DFT results

DFT-PBEsol run on (110)-oriented Ru2IrNi2Al5 surface [P4mm, No. 99], 6.3 Å slab finished: vacuum work function = 4.9 eV
DFT (LDA) run on (110)-oriented L21 MnAu2Al surface, 6.8 Å slab (remark: doubtful: it includes the strain energy of another functional's geometry) finished: surface energy σ = 1.6 J m-2
optB86b-vdW run on hafnium oxide [P42/nmc, No. 137], neutral vacancy on the Hf sublattice, supercell size: 24 atoms finished: total spin magnetic moment of the cell = 4 μB, maximum local spin moment = 0.591 μB
DFT-PBE run on Ru2Ir [C2/m], (001) surface, 12.5 Å film finished: vacuum work function = 5.0 eV
DFT (LDA) run on InAg2Sb [Pmm2, No. 25] (remark: doubtful: the cell and its end members may not have kept one structure) finished: formation energy referenced to the Pmm2 phases of Ag3Sb and In3Sb = 36.32 meV per atom
PET-OMAD-S (machine-learned potential) run on ordered Si0.5Sn0.5 [P63mc, No. 186] finished: cell volume per atom = 27 A^3/atom
DFT-PBE run on La4Ag8Mg3In [Pm-3m, No. 221] finished: density of states within about 0.4 eV of the Fermi energy = 0.696 states/eV per atom, max. Γ phonon freq. (computed cell) = 168.2 cm-1, formation energy referenced to the Fm-3m phases of LaAg2In and LaAg2Mg = 2.563 meV per atom
SevenNet-l3i5 (machine-learned potential) run on wurtzite GaP [P63mc] finished: heat of formation = -0.4 eV/atom; vs experimental value: GaP (cubic, F-43m): formation enthalpy = -102.5 kJ/mol (298 K)
GFN1-xTB (tight binding) run on ordered Ge0.375Si0.625 [P3m1, No. 156], Si-site P (site 1 of 5), doped at 1 in 20, biaxially strained by -3% in the (0001) plane finished: theoretical highest occupied to lowest unoccupied eigenvalue gap = 0.000 eV
SevenNet-l3i5 (machine-learned potential) run on SnBiSbTe4 [R3m, No. 160], ultrathin sheet, 1 monolayer (remark: doubtful: it includes the strain energy of another functional's geometry) finished: heat of formation = -0.2 eV/atom
DFT-r2SCAN run on InGaPAs [Pmm2, No. 25] finished: theoretical widest band gap in the vicinity of the Fermi level = 0.793 eV, theoretical highest occupied to lowest unoccupied eigenvalue gap = 0.793 eV
DFT-PBE run on (001)-oriented rock salt silver chloride surface, 11.2 Å slab finished: slab thickness between the outermost nuclei = 8.552 Å